Calculated properties

1. CuZnBi in #216: HSE06 volume 20.5 Å³ per atom
2. MgZrIn6 in #123: GGA-PBEsol density of states within about 0.2 eV of the Fermi level 0.483 states/eV per atom
3. MgCd2Te3 in #36, -1.5% uniaxial strain along [001]: GGA-PBEsol lowest optical phonon at the zone centre (negative if imaginary) 27.82 cm⁻¹
4. Ni2SnO4 in #227: r2SCAN+rVV10 (remark: not the ground state) volume 11.0 Å³ per atom
5. NaMgP in #166, on the lattice of NaMgAs: HSE06 theoretical smallest direct gap 2.063 eV
6. ZnTe in #181, -2.4% biaxial strain in the (11-20) plane: HSE06 theoretical smallest direct gap 1.235 eV, energy relative to the unstrained cell 9.873 meV/atom, mean in-plane stress, positive in tension -2.573 GPa; vs measured: unstrained ZnTe (zinc blende, F-43m): band gap = 2.25 eV
7. PtPd2Tl in C2/m: SOGGA volume 16.0 Å³ per atom
8. AlNbO4 in #18: GGA-PBEsol theoretical smallest direct gap 2.589 eV